Calculated properties

Crystal; Space group; System; Method; Theoretical band gap [eV]; lab value
monoclinic HfO2; P21/c; -1% uniaxial strain along [001]; HSE06@PBE; 5.94; unstrained HfO2 (monoclinic, P21/c): band gap = 5.8 eV
Pb₅Si₃; P3m1, No. 156; at p = 2 GPa; r2SCAN meta-GGA; 0.00; -
Cu₂InAlO₄; P3̄m1, No. 164; -; DFT-LDA; 0.64; -
HfSSe; P2/m, No. 10; +1.5% (100) biaxial strain; GW (G0W0 from LDA); 1.10; -
beta-silicon nitride; -; -; rSCAN; 4.96; Si3N4 (amorphous): band gap = 5.0 eV (stoichiometric)
ScInAl₂O₆; P3̄m1, No. 164; -; GW (G0W0 from PBE); 4.74; -
Sc2GaAl2N5; C2/m; -; GGA-PBE; 1.08; -
Ta₃Pb₃C₄Ge₂; P3m1, No. 156; -; rev-vdW-DF2; 0.00; -
potassium monofluorophosphate (K₂PO₃F); Pnma, No. 62; -; DFT-LDA; 4.42; -
MgAl₂CGe; P3m1, No. 156; under uniaxial strain of +1.2% in the [0001] direction; DFT-LDA; 0.00; -
CdBi₂Se₄; -; nanosheet, constrained to the PbBi₂Se₄ lattice; HSE06+D3(BJ); 1.28; -
MgSn3O4; Pmm2; at 4.5 GPa; DFT-LDA; 0.17; -
Sr₂PtTeO₆; C2/m, No. 12; -; GW (G0W0 from PBE); 4.14; -
FePtGe₂; P2₁, No. 4; +2.4% (001) biaxial strain; GGA-PBE; 0.00; -
HfSnO₄; Cmmm, No. 65; -; GGA-PBE; 2.41; -
cubic perovskite yttrium orthoaluminate; -; -; HSEsol; 4.28; -